DFT results

Q: What does RPBE//rev-vdW-DF2 give for the reaction Rh(acac)3* → Rh(CH3C(O)CHC(CH2)O)(acac)2* + H* on Rh(111) precovered with 5.1 O per nm² (1.57 nm² cell, acac: acetylacetonate) (remark: the reactant is unbound in this method, so this means little)?
A: The activation energy from the adsorbed reactant is 0.47 eV.

Q: What does optB88-vdW//rev-vdW-DF2 give for bond scission in N(CH₃)₂* yielding CH₃NCH₂* + H* on hexagonal MoSi₂(10-11) terminated by Si atoms (remark: the same calculation in rev-vdW-DF2 missed its lab check)?
A: The activation energy from the adsorbed reactant is 1.04 eV.

Task: estimate the RPBE//rev-vdW-DF2 result for the reaction C2* → 2 C* on Ni/Si-terminated NiSi(010) (axes b < a < c) (remark: the surface itself rearranges).
Answer: activation energy from the adsorbed reactant 1.44 eV

Task: estimate the rev-vdW-DF2 result for the reaction C2H6* → 2 CH3* on Al/Ni-terminated NiAl(110) (remark: this method missed its lab check; the surface itself rearranges).
Answer: activation energy from the adsorbed reactant 2.85 eV and E_a,app (from the gas-phase reactant) 2.66 eV

Q: What does RPBE//rev-vdW-DF2 give for the reaction Mo((CH3)3CN)2(N(CH3)2)(NH)* → Mo((CH3)3CN)2(NH)* + N(CH3)2* on Mo/N-terminated β-Mo2N(001) (remark: the program warned about an electronic state)?
A: The activation energy from the adsorbed reactant is 0.73 eV.

Q: What does optB88-vdW//rev-vdW-DF2 give for the dissociation of adsorbed CH₃CCH into adsorbed CH₃C and CH on the Al-terminated Al₃Ti(110) surface (remark: the same calculation in rev-vdW-DF2 missed its lab check)?
A: The activation energy from the adsorbed reactant is 0.89 eV and the E_a,app (from the gas-phase reactant) is -1.14 eV.

Task: estimate the optB88-vdW//rev-vdW-DF2 result for the reaction Al(CH3CH(CH3)O)(CH3)* → Al(CH3CH(CH3)O)* + CH3* on Al-terminated γ-TiAl(110) (remark: the same calculation in rev-vdW-DF2 missed its lab check).
Answer: activation energy from the adsorbed reactant 0.97 eV

Task: estimate the RPBE//rev-vdW-DF2 result for breakdown of CCCC already adsorbed on Si-terminated Mo₃Si(110) into CCC* and adsorbed C.
Answer: activation energy from the adsorbed reactant 1.68 eV

Q: What does RPBE//rev-vdW-DF2 give for the loss of one I atom from adsorbed Al(CH₃)I₂ to the Al/Sc-terminated Al₃Sc(111) surface, leaving Al(CH₃)I* and I*?
A: The activation energy from the adsorbed reactant is 0.06 eV and the E_a,app (from the gas-phase reactant) is -1.06 eV.

Q: What does rev-vdW-DF2 give for the loss of one H atom from adsorbed CH₃CH₂CH₂ to the Mo(110) surface, leaving CH₃CHCH₂* and H* (remark: this method missed its lab check)?
A: The activation energy from the adsorbed reactant is 0.24 eV.

Task: estimate the optB88-vdW//rev-vdW-DF2 result for Al(CH₃)Cl₂* → Al(CH₃)Cl* + Cl* on the Al-terminated θ-CuAl₂(001) surface (remark: the same calculation in rev-vdW-DF2 missed its lab check).
Answer: activation energy from the adsorbed reactant 0.30 eV and E_a,app (from the gas-phase reactant) -1.43 eV

Q: What does r²SCAN+rVV10//rev-vdW-DF2 give for the reaction Ru(acac)3* → Ru(CH3C(O)CHC(CH2)O)(acac)2* + H* on Ru(0001) precovered with 7.5 H per nm² (1.59 nm² cell, acac: acetylacetonate) (remark: the same calculation in rev-vdW-DF2 missed its lab check on clean surfaces' barriers)?
A: The activation energy from the adsorbed reactant is 0.07 eV and the E_TS(covered) − E_TS(clean), both relative to the gas phase is 0.49 eV.

Q: What does optB88-vdW//rev-vdW-DF2 give for the reaction Si(CH3)(OC(CH3)(CHC(CH3)(O)))* → acac* + SiCH3* on Ir(111) (acac: acetylacetonate) (remark: the same calculation in rev-vdW-DF2 missed its lab check)?
A: The activation energy from the adsorbed reactant is 0.63 eV.

Q: What does optB88-vdW//rev-vdW-DF2 give for the loss of one O atom from adsorbed WO₂Br to the W(110) surface, leaving WOBr* and O* (remark: the same calculation in rev-vdW-DF2 missed its lab check)?
A: The activation energy from the adsorbed reactant is 0.16 eV.

Q: What does r²SCAN+rVV10//rev-vdW-DF2 give for the loss of one H atom from adsorbed CH₂C to the Al/Co-terminated CoAl(110) surface, leaving CHC* and H* (remark: the same calculation in rev-vdW-DF2 missed its lab check; the slab's lower magnetic state isn't used)?
A: The activation energy from the adsorbed reactant is 0.91 eV.

Q: What does RPBE//rev-vdW-DF2 give for the dissociation of Ru(cyclo[CCHCHCHCH])* into Ru* and cyclo[CCHCHCHCH]* on the Al-terminated RuAl(100) surface (remark: DFT didn't follow the whole path)?
A: The activation energy from the adsorbed reactant is 1.25 eV.

Q: What does RPBE//rev-vdW-DF2 give for the reaction Si3H8* → SiH3SiH2* + SiH3* on Si-terminated C54-TiSi2(111) (remark: an earlier saddle may be higher; it probably has a faster way to split; the reactant is unbound in this method, so this means little)?
A: The activation energy from the adsorbed reactant is 0.31 eV.

Q: What does rev-vdW-DF2 give for surface decomposition of CH₃NCH₂* to CH₂NCH₂* + H* on the Si termination of tetragonal-phase WSi₂(112) (remark: this method missed its lab check; the surface itself rearranges)?
A: The activation energy from the adsorbed reactant is 0.67 eV.

Task: estimate the RPBE//rev-vdW-DF2 result for the reaction AlH2(N(CH3)2)* → AlH2* + N(CH3)2* on Al/Ir-terminated IrAl(110) (remark: a bond is so stretched that an adsorbate may be little more than its pieces).
Answer: activation energy from the adsorbed reactant 1.50 eV

Q: What does optB88-vdW//rev-vdW-DF2 give for the reaction Ti(CH3CH(CH3)O)2* → Ti(CH3CH(CH3)O)(CH3C(CH3)O)* + H* on N/Ti-terminated TiN(100) (remark: the same calculation in rev-vdW-DF2 missed its lab check; the barrier may be too low, as DFT didn't follow the whole path; the top lies below the separated reactants or products)?
A: The activation energy from the adsorbed reactant is 0.85 eV.

Q: What does RPBE//rev-vdW-DF2 give for the reaction CH2N* → HCN* + H* on Si-terminated Mo5Si3(110) (remark: the barrier may be too low, as DFT didn't follow the whole path)?
A: The activation energy from the adsorbed reactant is 1.15 eV.

Q: What does RPBE//rev-vdW-DF2 give for the loss of one H atom from adsorbed SiH₃Cl to the Cu(111) surface, leaving SiH₂Cl* and H* (remark: the reactant is unbound in this method, so this means little)?
A: The activation energy from the adsorbed reactant is 0.03 eV.

Q: What does rev-vdW-DF2 give for Ta(NH)Br₄(ads) → Ta(NH)Br₃(ads) + Br(ads) on ε-TaN(10-11) (N termination) (remark: this method missed its lab check)?
A: The activation energy from the adsorbed reactant is 0.03 eV.